{"formula": "Ta", "sg": "Im-3m", "case": "interstitial phosphorus diffusion", "xc": "PBEsol + harmonic transition-state theory on rescaled r2SCAN geometries and vibrations", "remark": "not checked against measurements; most of the impurity would be trapped at vacancies, so a measured diffusivity would be lower", "base-10 logarithm of the diffusivity D (m²/s) at 100 °C": -19.0, "base-10 logarithm of the diffusivity D (m²/s) at 400 °C": -13.3, "base-10 logarithm of the diffusivity D (m²/s) at 800 °C": -10.6, "activation energy for diffusion from the Arrhenius slope at 400 °C [eV]": 0.96, "log10 of the diffusion pre-exponential factor D0 (m²/s) at 400 °C": -6.1}